Simulation summary

Calculations on Sc<sub>2</sub>Ni<sub>2</sub>SnS in #160 (-1% isotropic strain within the (0001) plane) with GGA-PBEsol yield an a-axis length of 4.119 angstrom, a c-axis lattice parameter of 20.33 angstrom, a density ρ of 5.970 g/cc, a mean distance to the closest neighbouring atom of 2.440 angstrom, a minimum first-shell distance around S of 2.342 angstrom and a longest S bond length in the first coordination shell of 2.960 angstrom.

Calculations on Hf<sub>2</sub>ZrTiN<sub>4</sub> in #10 with r²SCAN+rVV10 (remark: doubtful: it includes the strain energy of another functional's geometry) yield an E<sub>f</sub> of -2.04 eV atom⁻¹.

Calculations on WGeSiO6 in P2 with GGA-PBE yield a density ρ of 3.708 g/cc, a mean distance to the closest neighbouring atom of 1.697 angstrom, an a-axis length of 5.468 angstrom, a b of 5.531 angstrom, a c-axis lattice parameter of 5.788 angstrom and a β (conventional cell) of 103.2 deg.

With PET-OMAD-S (machine-learned potential), we obtain for AlGaNAs in #6 an average volume per atom of 17.6 Å^3/atom.

With PBE+D3(BJ), we obtain for In4P2AsSb in P-4m2 (+0.75% biaxial strain in the (001) plane) (remark: without LO-TO splitting) a highest optical phonon frequency at Γ of 301 cm-1.

Calculations on AlBP<sub>2</sub> in #156 with rev-vdW-DF2 yield a density ρ of 2.733 g/cc, a mean distance to the closest neighbouring atom of 2.157 angstrom, an a-axis length of 3.378 angstrom, a c-axis lattice parameter of 12.26 angstrom and a mean first-shell distance at the P site of 2.170 angstrom.

Calculations on Cu2SnS3 in Cm (-2% uniaxial strain along [100]) with r²SCAN yield an a-axis length of 6.530 angstrom, a b of 11.68 angstrom, a c-axis lattice parameter of 6.627 angstrom, a density ρ of 4.741 g/cc, a mean distance to the closest neighbouring atom of 2.300 angstrom and a minimum first-shell distance around S of 2.240 angstrom. In experiments on unstrained Cu2SnS3 (cubic, F-43m), the density is 4.69 g/cm³ (X-ray density).

Calculations on lanthanum vanadite (LaVO<sub>3</sub>) in #74 with GGA-PBEsol yield a net spin moment of 0.40 μ_B/atom.

Calculations on FePt<sub>2</sub>Au in #123 with GGA-PBEsol (remark: not the ground state) yield a near-Fermi-level density of states (DOS, window half-width ≈ 0.2 eV) of 0.973 states/eV per atom, an average electron speed at the Fermi level of 3.019 10⁵ m/s, a near-E<sub>F</sub> spin polarization of -65.00 %, a Hill shear modulus of 77.39 GPa, a Young's modulus E in the Hill approximation of 208.6 GPa and a C11 of 292.2 GPa.

Calculations on ordered HgS<sub>0.5</sub>Se<sub>0.5</sub> in #186 with GGA-PBE yield an average volume per atom of 28.9 Å^3/atom.

With PET-OMAD-S (machine-learned potential), we obtain for ordered Ge<sub>0.9</sub>Si<sub>0.1</sub> in #119 an average volume per atom of 22.5 Å^3/atom.

With Stillinger-Weber (force field), we obtain for HgZnSSe in #156 (remark: without LO-TO splitting) a highest optical phonon frequency at Γ of 423 cm-1.